Computed values

Q: What does DFT-r2SCAN give for Au2 Ni1 Sc1 (I4̄m2, No. 119)?
A: The formation energy is -0.54 eV/atom.

Task: estimate the DFT-r2SCAN result for Fe3 Rh4 Sn1 (P4/mmm, No. 123).
Answer: formation energy -0.28 eV/atom

Q: What does r²SCAN+rVV10 give for C₁₇H₁₂FNO (P1̄, No. 2)?
A: The formation energy is -0.13 eV/atom.

Q: What does r²SCAN+rVV10 give for BaIrSb (P213)?
A: The formation energy is -0.75 eV/atom.

Task: estimate the DFT-r2SCAN result for Al2 Au1 Cu1 Se4 (I4̄2m, No. 121).
Answer: formation energy -0.64 eV/atom

Q: What does r²SCAN+rVV10 give for Cs4 H6 Os1 (Im3̄m, No. 229)?
A: The formation energy is -0.16 eV/atom.

Task: estimate the DFT-r2SCAN result for Zr3PS3 (I4132).
Answer: formation energy -1.79 eV/atom

Task: estimate the r²SCAN+rVV10 result for Bi2 La1 Zn1 (P4/nmm, No. 129).
Answer: formation energy -0.61 eV/atom

Q: What does DFT-r2SCAN give for ErPt2Si (Pnma)?
A: The formation energy is -1.28 eV/atom.

Q: What does r²SCAN+U give for Co1 Ni2 O8 V2 (Cmce, No. 64)?
A: The formation energy is -1.90 eV/atom.

Task: estimate the DFT-r2SCAN result for B3 Pt7 Rh1 (Cm, No. 8).
Answer: formation energy -0.25 eV/atom

Task: estimate the DFT-r2SCAN result for La5RuAg4 (P4/mmm).
Answer: formation energy -0.24 eV/atom

Task: estimate the r²SCAN+rVV10 result for Rb2BaPaS4 (P2/m).
Answer: formation energy -1.92 eV/atom

Task: estimate the r²SCAN+rVV10 result for Ba4NiRh2Zn (P-6m2).
Answer: formation energy -0.23 eV/atom

Task: estimate the DFT-r2SCAN result for P2 Ru2 Th1 (Pnma, No. 62).
Answer: formation energy -1.14 eV/atom

Q: What does DFT-r2SCAN give for Mg1 Pd9 Sn2 (P4/mmm, No. 123)?
A: The formation energy is -0.48 eV/atom.

Task: estimate the r²SCAN+rVV10 result for As1 Ba6 Bi2 Sb1 (P2₁/c, No. 14).
Answer: formation energy -1.20 eV/atom

Task: estimate the DFT-r2SCAN result for Li1 O8 Pu2 Tl1 (Cmmm, No. 65).
Answer: formation energy -2.18 eV/atom

Q: What does DFT-r2SCAN give for PdSe2S2 (P-1)?
A: The formation energy is -0.11 eV/atom.

Q: What does DFT-r2SCAN give for Ag3 Ca2 In1 Zn4 (P4̄m2, No. 115)?
A: The formation energy is -0.22 eV/atom.

Q: What does r²SCAN+rVV10 give for Cl1 Rh1 S1 (P3m1, No. 156)?
A: The formation energy is -0.79 eV/atom.

Task: estimate the DFT-r2SCAN result for Bi2 Pd9 Y1 (P4/mmm, No. 123).
Answer: formation energy -0.45 eV/atom

Q: What does r²SCAN+rVV10 give for As2 O7 Si2 (P1̄, No. 2)?
A: The formation energy is -2.20 eV/atom.

Task: estimate the r²SCAN+rVV10 result for Cl4 K1 Nb1 O1 (C2, No. 5).
Answer: formation energy -2.11 eV/atom